According to GW (G0W0@PBE), ordered Sr0.5Ca0.5O (P-6m2, No. 187) has a calculated E_gap of 4.81 eV. According to DFT-PBEsol, Mn2Pt2GaBi (R3m) (spins ferromagnetic) has a calculated E_gap of 0.00 eV. At the DFT-PBE level, barium monoferrite (BaFe2S4) (-2% uniaxial strain along [100]) shows a calculated E_gap of 0.52 eV. When Al0.5In0.5N (alloy, wurtzite, P63mc) is measured, the optical gap is 2.56 eV (film, sputtered on sapphire, degenerate n-type 10^20-10^21 cm-3, Burstein-Moss shifted). At the DFT-PBEsol level, InAlN2 (R-3m) (+1% biaxial strain in the (0001) plane, other dimensions held) shows a calculated E_gap of 1.75 eV. At the HSE06@PBE level, RuO4 (C2/c, No. 15) (+1.6% uniaxial strain along [001], other dimensions held) shows a calculated E_gap of 3.73 eV. At the GFN1-xTB (tight binding) level, ordered WSe1.25S0.75 (Cm, No. 8) (-3.6% biaxial strain in the (100) plane) shows a calculated E_gap of 1.10 eV. At the DFT-PBE level, In4As3P (P-43m) (+0.75% uniaxial strain along [001]) shows a calculated E_gap of 0.00 eV. In experiments on LaAlO3 (perovskite), the band gap is 5.6 eV (d-state bandgap). At the PBEsol+D3 level, cubic LaAlO3 (Pm-3m, No. 221) shows a calculated E_gap of 3.37 eV.